DFT results

compound & space group & system & functional & remark & result & experiment \\
\hline
ScTaP$_2$ & #123 & - & DFT-HSE06 & - & density of states within about 0.2 eV of the Fermi level 0.367 states/eV per atom; mean Fermi velocity 9.106 10⁵ m/s & - \\
C5H12Cl2N4OZn & P-1 & at 1.5 GPa & DFT (LDA) & - & electron effective mass 2.67 electron masses & - \\
CsTlMnCl$_4$Br$_2$ & #119 & - & DFT-HSE06 & - & density 4.142 g/cm³; mean distance to the nearest neighbour 2.629 Å; lattice constant a 7.366 Å; lattice constant c 10.25 Å; mean distance from the Tl site to its 12 nearest neighbours 3.674 Å & - \\
MgCd3SeTe3 & P3m1 & - & MN15-L & - & hole mass (harmonic mean over directions) 0.311 m_e; median energy of the optical transitions 4.774 eV & - \\
Na2NiSnO4 & P2/m & spins up-up-down & DFT-r2SCAN & - & largest spin moment on one atom 1.648 μB; energy relative to the parallel start -3.492 meV per Ni atom & - \\
As2SO2 & C2 & +4.5% biaxial strain in the (001) plane & r²SCAN+D3(BJ) & - & hole mass (harmonic mean over directions) 1.065 m_e; energy relative to the unstrained cell 17.12 meV/atom; mean in-plane stress, positive in tension 3.059 GPa & - \\
Ag2UO4 & Cmmm & - & DFT-PBEsol & - & formation energy -1.69 eV per atom & - \\
Nb2C & Pnnm & - & r²SCAN-L & - & calculated band gap 0.00 eV & NbC0.5 (alloy, orthorhombic): band gap = 0 eV (a metal, no gap) \\
Ca$_3$WO$_6$ & #14 & -1.2% strain applied along the [100] axis & DFT-r2SCAN & - & median energy of the optical transitions 8.431 eV; energy relative to the unstrained cell 1.084 meV/atom; uniaxial stress, positive in tension -2.015 GPa & - \\
Nb$_2$IrCo & #166 & - & DFT-HSE06 & doubtful: the cell isn't fully relaxed & calculated band gap 0.00 eV & - \\
Ca$_2$Hf$_2$S$_3$O$_3$ & #42 & lattice fixed to that of Ca$_2$Ti$_2$S$_3$O$_3$ & DFT-r2SCAN & - & calculated smallest direct gap 2.652 eV & - \\
In$_2$BiSb & #11 & biaxially strained by -0.75% in the (100) plane & MACE-MPA-0 (machine-learned potential) & - & energy relative to the unstrained cell 0.485 meV/atom; mean in-plane stress, positive in tension -0.324 GPa & - \\